SrO (P63/mmc, no. 194)
functional: r2SCAN+rVV10
bulk modulus: 96 GPa
measured: SrO (Fm-3m): bulk modulus = 89.28 GPa (298 K, isothermal)

Cu20Ge3Si3 (R3m)
functional: r²SCAN
volume: 12.1 Å³/atom